When AgSnCrSe3 (Cmcm) is calculated with PET-OMat-S (machine-learned potential), the G_VRH is 15.56 GPa, the Hill-averaged Young's modulus is 41.57 GPa, the Poisson's ratio (Hill) is 0.336, the isotropic aggregate VP is 3.276 km/s, the aggregate shear-wave velocity VS is 1.630 km/s and the ΘD (elastic) is 187.9 K.
We ran PBEsol on LiGaPb2O6 (P-31m) and found that its G_VRH is 61.92 GPa, its Hill-averaged Young's modulus is 161.3 GPa, its elastic stiffness c11 is 251.7 GPa, its elastic stiffness c12 is 126.7 GPa, its elastic stiffness c13 is 72.22 GPa and its elastic stiffness c33 is 202.3 GPa.